According to HISS, vacant N site near the boundary between non-crystalline Al2O3 and non-crystalline Si3N4 (5.2 Å into a-Si3N4 from interface 2, 3 Si neighbors (E_F = E_VBM of a-Si3N4, μ set by N2 molecules)) (remark: one site in one model; the defect moves or rebonds away from this site; its rebonding leaves an atom further out short of a bond; not converged with the cell's size; not checked against measurements) has a formation energy (charge +3) of -4.21 eV. At the LDA on r2SCAN+rVV10 geometries level, the 180° ferroelectric domain wall parallel to (010) in the polar orthorhombic (Pca2_1) phase of HfO2 (keeping the tetragonal pattern, polar layers in register, biaxial ε = -2% transverse to the polar axis) (remark: not checked against measurements; may be far too low, as this method favours a form midway through the step) shows a barrier for the whole wall to move one step (with oxygen staying in its cation tetrahedron) of 22.4 mJ/m².